Task: estimate the r2SCAN+rVV10 result for monoclinic Cs3Ba2UTe6 (cesium barium uranium telluride) [C2/m, No. 12].
Answer: maximum spin moment within an atomic sphere 1.69 μB

Task: estimate the r2SCAN result for orthorhombic TaVCo intermetallic [Amm2, No. 38].
Answer: maximum spin moment within an atomic sphere 1.21 μB

Q: What does r2SCAN give for Gd2ReC2 [Pnma]?
A: The maximum spin moment within an atomic sphere is 7.04 μB and the relative energy of the lowest-lying non-altermagnetic spin structure (lowest altermagnet taken as zero) is -22 meV per magnetic atom.

Q: What does r2SCAN+rVV10 give for tetragonal Mg4MnSe5 (magnesium manganese selenide) [I-4, No. 82]?
A: The maximum spin moment within an atomic sphere is 4.32 μB.

Task: estimate the r2SCAN result for tetragonal MgCo4Ga5 intermetallic [P4/mmm, No. 123].
Answer: maximum spin moment within an atomic sphere 0.93 μB

Q: What does r2SCAN+rVV10 give for orthorhombic CoNbTe2 (cobalt niobium telluride) [Cmce, No. 64]?
A: The maximum spin moment within an atomic sphere is 1.18 μB, the mean spin-splitting energy over the uppermost 1 eV of the occupied bands is 0.022 eV, the average spin splitting in the lowest 1 eV of unoccupied states is 0.026 eV and the relative energy of the lowest-lying non-altermagnetic spin structure (lowest altermagnet taken as zero) is 2.8 meV per magnetic atom.

Task: estimate the r2SCAN result for ZnRu2O6 [P42/mnm].
Answer: maximum spin moment within an atomic sphere 1.25 μB and relative energy of the lowest-lying non-altermagnetic spin structure (lowest altermagnet taken as zero) -49 meV per magnetic atom

Task: estimate the r2SCAN result for TiMnPd2 [I4/mmm].
Answer: maximum spin moment within an atomic sphere 4.03 μB

Q: What does r2SCAN+U give for monoclinic Ba2CuCr2F14 (barium copper chromium fluoride) [C2/c, No. 15]?
A: The maximum spin moment within an atomic sphere is 1.60 μB, the mean spin-splitting energy over the uppermost 1 eV of the occupied bands is 0.012 eV, the average spin splitting in the lowest 1 eV of unoccupied states is 0.008 eV and the relative energy of the lowest-lying non-altermagnetic spin structure (lowest altermagnet taken as zero) is 0.0 meV per magnetic atom.

Task: estimate the r2SCAN result for UPt2Si2 [P4/nmm].
Answer: maximum spin moment within an atomic sphere 2.45 μB
When it is measured, the ordered moment is 1.67 μB (for U).

Task: estimate the r2SCAN result for V4GaPN2 [P-6m2].
Answer: maximum spin moment within an atomic sphere 0.65 μB and relative energy of the lowest-lying non-altermagnetic spin structure (lowest altermagnet taken as zero) -13 meV per magnetic atom

Q: What does r2SCAN give for orthorhombic Fe8RhS8 (iron rhodium sulfide) [Fmmm, No. 69]?
A: The maximum spin moment within an atomic sphere is 2.97 μB and the relative energy of the lowest-lying non-altermagnetic spin structure (lowest altermagnet taken as zero) is -107 meV per magnetic atom.

Q: What does r2SCAN give for Nb2CoPt5 [Amm2]?
A: The maximum spin moment within an atomic sphere is 1.90 μB.

Task: estimate the r2SCAN result for monoclinic NiCo2Te4 (nickel cobalt telluride) [C2/m, No. 12].
Answer: maximum spin moment within an atomic sphere 0.49 μB

Q: What does r2SCAN give for orthorhombic GaCr3N2 (gallium chromium nitride) [Cmcm, No. 63]?
A: The maximum spin moment within an atomic sphere is 2.27 μB and the relative energy of the lowest-lying non-altermagnetic spin structure (lowest altermagnet taken as zero) is -74 meV per magnetic atom.

Task: estimate the r2SCAN result for V6AuSn [Amm2].
Answer: maximum spin moment within an atomic sphere 1.51 μB

Task: estimate the r2SCAN result for trigonal Hf3TiZn8 intermetallic [P3m1, No. 156].
Answer: maximum spin moment within an atomic sphere 1.42 μB

Q: What does r2SCAN give for orthorhombic VPd6Au5 intermetallic [Cmmm, No. 65]?
A: The maximum spin moment within an atomic sphere is 1.82 μB.

Q: What does r2SCAN give for tetragonal Ni2Rh3Ir intermetallic [P4/mmm, No. 123]?
A: The maximum spin moment within an atomic sphere is 0.98 μB.

Task: estimate the r2SCAN result for tetragonal Ti5CrIr4 intermetallic [P4/mmm, No. 123].
Answer: maximum spin moment within an atomic sphere 1.12 μB

Task: estimate the r2SCAN result for CsBaHgF6 [Imma].
Answer: maximum spin moment within an atomic sphere 0.32 μB, mean spin-splitting energy over the uppermost 1 eV of the occupied bands 0.004 eV, average spin splitting in the lowest 1 eV of unoccupied states 0.017 eV and relative energy of the lowest-lying non-altermagnetic spin structure (lowest altermagnet taken as zero) 0.4 meV per magnetic atom

Task: estimate the r2SCAN result for Ti2FeRh5 [Pbam].
Answer: maximum spin moment within an atomic sphere 3.32 μB and relative energy of the lowest-lying non-altermagnetic spin structure (lowest altermagnet taken as zero) -26 meV per magnetic atom

Task: estimate the r2SCAN result for Sc6ZrIn [P4/mmm].
Answer: maximum spin moment within an atomic sphere 0.50 μB

Q: What does r2SCAN give for Cr4AlC2P [P-6m2]?
A: The maximum spin moment within an atomic sphere is 1.65 μB and the relative energy of the lowest-lying non-altermagnetic spin structure (lowest altermagnet taken as zero) is -153 meV per magnetic atom.